Calculated properties

crystal & case & method & remark & log10 of the rate constant of the reaction from the adsorbed state in s⁻¹ (250 °C) \\
\hline
methylated amorphous SiO2 (a model of SiOCH), with 2.8 Si-CH3 and 1.4 OH per nm² & reaction O-H* + RuO4 → O-RuO3(OH)*, 1.45 nm² cell, gas at 10 Pa & transition-state theory on HSE06-D3(BJ)//r2SCAN+rVV10 & r2SCAN+rVV10 missed its lab check on sticking probabilities; a lower, reacted state exists; one patch of a glass that a learned potential made; the slab may have a lower form; with estimated vibrations & -2.3 \\
β-Si3N4(0001) with surface group densities of 6.0 nm⁻² (OH) and 6.0 nm⁻² (NH) & reaction N-H* + Hf(NMe2)4 → N-Hf(NMe2)3* + HNMe2 (Hf(NMe2)4 = tetrakis(dimethylamido)hafnium) at a full inhibitor layer of (dimethylamino)trimethylsilane (bound by SiMe3(NMe2) + H* → SiC3H9* + C2H7N; 2.0 per nm²), less one molecule per cell,, 1.50 nm² cell, gas at 10 Pa & transition-state theory on rev-vdW-DF2//r2SCAN+rVV10 & not checked against measurements; an unconfirmed saddle; other bonds change too; the slab has a lower form; with estimated vibrations & 0.1 \\
amorphous Al2O3 with 7.2 OH per nm² & reaction O-[C3H9Si]* + AlMe3 → O-AlMe2* + [C3H9Si]Me (AlMe3 = trimethylaluminium) at a full inhibitor layer of (dimethylamino)trimethylsilane (bound by SiMe3(NMe2) + H* → SiC3H9* + C2H7N; 2.7 per nm²), 1.11 nm² cell, gas at 10 Pa & transition-state theory on ωB97M-V//r2SCAN+rVV10 & not checked against measurements; one patch of a glass that a learned potential made; the slab has a lower form; with estimated vibrations & -1.6 \\
amorphous HfO2 surface with an OH density of 6.7 nm⁻² & reaction [C2H3O2]* + HfCp(NMe2)3 → NMe2* + [C2H3O2]Hf(C5H5)(NMe2)2* (HfCp(NMe2)3 = (cyclopentadienyl)tris(dimethylamido)hafnium) at a full inhibitor layer of acetic acid (bound by AcOH + OH* → C2H3O2* + H2O; 6.7 per nm²), less one molecule per cell,, 1.19 nm² cell, gas at 10 Pa & transition-state theory on HSE06-D3(BJ)//r2SCAN+rVV10 & not checked against measurements; one patch of a glass that a learned potential made; with estimated vibrations & -17.4 \\
bare Ru(0001) & reaction HfCp(NMe2)3 → Hf(C5H5)(NMe2)2* + NMe2* (HfCp(NMe2)3 = (cyclopentadienyl)tris(dimethylamido)hafnium) at a full inhibitor layer of 1,2,4-triazole (bound by triazole → C2H3N3*; 3.8 per nm²), 1.57 nm² cell, gas at 10 Pa & transition-state theory on optB88-vdW//r2SCAN+rVV10 & not checked against measurements; a structure isn't fully relaxed; from a constrained structure, not a true saddle; the inhibitors move aside, over an unknown barrier; with estimated vibrations & -19.2 \\